Simulation summary

According to TASK, CsRbLi₂Cd₂Te₄ (C222, No. 21) has an electron effective mass of 0.27 electron masses.
At the DFT-PBEsol level, CrPd₉Au₂ (I4/mmm, No. 139) (I4/mmm order with 67% unlike pairs) (remark: doubtful) shows a magnetic moment of 0.27 μB per atom.